Computed values

According to r2SCAN meta-GGA, SiSnW in Cm, no. 8 has a crystallographic density D$_x$ of 11.07 g/cm³, an average nearest-neighbor distance ⟨d$_{NN}$⟩ of 2.663 Å, a lattice parameter along the a axis of 9.164 Å, a cell length b of 3.393 Å, a length of lattice vector c of 13.39 Å and an angle between the a and c axes of the conventional cell of 107.7 °.

At the DFT (PBE) level, face-centered cubic Rh shows a crystallographic density D$_x$ of 12.16 g/cm³, an average nearest-neighbor distance ⟨d$_{NN}$⟩ of 2.709 Å, a lattice parameter along the a axis of 3.830 Å and an average nearest-neighbor distance at the 12-coordinate Rh site of 2.709 Å. Measurements on it find a density of 12.4 g/cm³ (fcc, 293 K) and a = 3.804 Å (fcc, 298 K).

According to DFT (PBEsol), CoFe in R-3m has a crystallographic density D$_x$ of 8.710 g/cm³, an average nearest-neighbor distance ⟨d$_{NN}$⟩ of 2.484 Å, a lattice parameter along the a axis of 2.499 Å, a length of lattice vector c of 12.13 Å and a smallest separation between any cobalt atom and another atom of 2.484 Å. Experiment gives CoFe (phase not stated) a density of 8031 kg/m³.

According to DFT (PBE), CMo$_2$N$_2$Nb in P3m1, no. 156 has a crystallographic density D$_x$ of 8.527 g/cm³, an average nearest-neighbor distance ⟨d$_{NN}$⟩ of 2.185 Å, a lattice parameter along the a axis of 2.923 Å, a length of lattice vector c of 8.550 Å and an average nearest-neighbor distance at the 6-coordinate Mo site of 2.182 Å.

At the DFT (PBE) level, D03 AlFe$_3$ shows a crystallographic density D$_x$ of 6.840 g/cm³, an average nearest-neighbor distance ⟨d$_{NN}$⟩ of 2.484 Å, a lattice parameter along the a axis of 5.738 Å and an average nearest-neighbor distance at the 8-coordinate Al site of 2.484 Å. As measured, it has a density of 6.72 g/cm³ (DO3, listed for Cr-containing AlFe3 (about 5% Cr, minor Mo, Nb, Zr, B)) and a = 5.812 Å (cubic).

According to DFT (PBE), ordered Hf$_{0.5}$Zr$_{0.5}$N in P4/mmm, no. 123 has a crystallographic density D$_x$ of 10.39 g/cm³, an average nearest-neighbor distance ⟨d$_{NN}$⟩ of 2.281 Å, a lattice parameter along the a axis of 3.229 Å, a length of lattice vector c of 4.563 Å and an average nearest-neighbor distance at the 6-coordinate Zr site of 2.283 Å.

At the rev-vdW-DF2 level, Nb2Si3C3Sn2 in P3m1 shows a crystallographic density D$_x$ of 5.830 g/cm³, an average nearest-neighbor distance ⟨d$_{NN}$⟩ of 2.108 Å, a lattice parameter along the a axis of 3.133 Å, a length of lattice vector c of 18.21 Å and a Nb-site bond distance averaged over the first neighbor shell of 2.697 Å.

According to r²SCAN+rVV10, Cl$_5$Re$_2$S$_4$ in P1, no. 1 has a crystallographic density D$_x$ of 3.962 g/cm³, an average nearest-neighbor distance ⟨d$_{NN}$⟩ of 2.176 Å, a lattice parameter along the a axis of 6.069 Å, a cell length b of 6.215 Å, a length of lattice vector c of 7.899 Å and a S-site bond distance averaged over the first neighbor shell of 2.092 Å.